First-principles data

LiGaO₂ (lithium gallium oxide) in No. 122, temperature: 300, carriers: electrons, doping: 19
functional: AMSET in r²SCAN with spin-orbit coupling
mobility of electrons at 300 K by AMSET: 151 cm²/(V s)
Seebeck coefficient with 10¹⁹ electrons per cm³ at 300 K by AMSET: -168 μV/K
peak power factor with electrons at 300 K by AMSET: 3.6 μW/(cm K²)

orthorhombic bismuth(III) selenide, temperature: 300, bands: hse06, carriers: electrons, doping: 19
functional: AMSET (r²SCAN's bands fitted to HSE06's, with spin-orbit coupling)
mobility of electrons at 300 K by AMSET: 35 cm²/(V s)
mobility of electrons at 300 K by AMSET along the second-best axis: 43 cm²/(V s)
share of polar phonons in the pure crystal's scattering of electrons at 300 K: 97 %
rate at which polar phonons scatter electrons in the pure crystal at 300 K: 104.3 per ps
Seebeck coefficient with 10¹⁹ electrons per cm³ at 300 K by AMSET: -257 μV/K
experimental value: Bi2Se3 (tetradymite type, R-3m): electron mobility 600 cm²/(V s) (maximum reported value)

ordered inverse spinel magnesium orthostannate in No. 91, temperature: 300, bands: hse06, carriers: electrons, doping: 19
functional: AMSET (r²SCAN's bands fitted to HSE06's, with spin-orbit coupling)
mobility of electrons at 300 K by AMSET: 226 cm²/(V s)
mobility of electrons at 300 K by AMSET along the second-best axis: 230 cm²/(V s)
share of polar phonons in the pure crystal's scattering of electrons at 300 K: 97 %
rate at which polar phonons scatter electrons in the pure crystal at 300 K: 21.6 per ps
mobility with 10¹⁹ electrons per cm³ at 300 K by AMSET: 109 cm²/(V s)
conductivity with 10¹⁹ electrons per cm³ at 300 K by AMSET: 174 S/cm

wurtzite BeS in P63mc, temperature: 300, carriers: electrons, doping: 19
functional: AMSET in r²SCAN
mobility of electrons at 300 K by AMSET: 541 cm²/(V s)
Seebeck coefficient with 10¹⁹ electrons per cm³ at 300 K by AMSET: -241 μV/K
peak power factor with electrons at 300 K by AMSET: 13.1 μW/(cm K²)

cadmium zinc telluride Cd₄ZnTe₅ in No. 82, temperature: 300, bands: hse06, carriers: electrons, doping: 19
functional: AMSET (r²SCAN's bands fitted to HSE06's, with spin-orbit coupling)
mobility of electrons at 300 K by AMSET: 609 cm²/(V s)
mobility of electrons at 300 K by AMSET along the second-best axis: 607 cm²/(V s)
share of polar phonons in the pure crystal's scattering of electrons at 300 K: 97 %
rate at which polar phonons scatter electrons in the pure crystal at 300 K: 26.1 per ps
mobility with 10¹⁹ electrons per cm³ at 300 K by AMSET: 581 cm²/(V s)
conductivity with 10¹⁹ electrons per cm³ at 300 K by AMSET: 931 S/cm
experimental value: Cd0.8Zn0.2Te (alloy, F-43m): electron mobility 1350 cm²/(V s) (single crystal, 298 K, drift mobility, undoped, high-pressure Bridgman, time of flight)

KGaSbH in P3m1, temperature: 300, bands: hse06, carriers: electrons, doping: 19
functional: AMSET (r²SCAN's bands fitted to HSE06's, with spin-orbit coupling)
mobility of electrons at 300 K by AMSET: 600 cm²/(V s)
mobility of electrons at 300 K by AMSET along the second-best axis: 849 cm²/(V s)
share of polar phonons in the pure crystal's scattering of electrons at 300 K: 92 %
rate at which polar phonons scatter electrons in the pure crystal at 300 K: 27.0 per ps
mobility with 10¹⁹ electrons per cm³ at 300 K by AMSET: 495 cm²/(V s)
conductivity with 10¹⁹ electrons per cm³ at 300 K by AMSET: 793 S/cm

RbSnSiH in No. 156, temperature: 300, bands: hse06, carriers: electrons, doping: 19
functional: AMSET (r²SCAN's bands fitted to HSE06's, with spin-orbit coupling)
mobility of electrons at 300 K by AMSET: 608 cm²/(V s)
mobility of electrons at 300 K by AMSET along the second-best axis: 858 cm²/(V s)
share of polar phonons in the pure crystal's scattering of electrons at 300 K: 85 %
rate at which polar phonons scatter electrons in the pure crystal at 300 K: 21.2 per ps
mobility with 10¹⁹ electrons per cm³ at 300 K by AMSET: 449 cm²/(V s)
conductivity with 10¹⁹ electrons per cm³ at 300 K by AMSET: 719 S/cm

CdZnGe₂O₆ in No. 146, temperature: 300, carriers: electrons, doping: 19
functional: AMSET in r²SCAN
mobility of electrons at 300 K by AMSET: 166 cm²/(V s)
Seebeck coefficient with 10¹⁹ electrons per cm³ at 300 K by AMSET: -109 μV/K
peak power factor with electrons at 300 K by AMSET: 3.1 μW/(cm K²)

potassium sodium copper phosphide KNa₂Cu₃P₂ in No. 166, temperature: 300, carriers: electrons, doping: 19
functional: AMSET in r²SCAN with spin-orbit coupling
mobility of electrons at 300 K by AMSET: 146 cm²/(V s)
Seebeck coefficient with 10¹⁹ electrons per cm³ at 300 K by AMSET: -298 μV/K
peak power factor with electrons at 300 K by AMSET: 52.2 μW/(cm K²)

I-gold monobromide, temperature: 300, carriers: electrons, doping: 19
functional: AMSET in r²SCAN with spin-orbit coupling
mobility of electrons at 300 K by AMSET: 489 cm²/(V s)
Seebeck coefficient with 10¹⁹ electrons per cm³ at 300 K by AMSET: -146 μV/K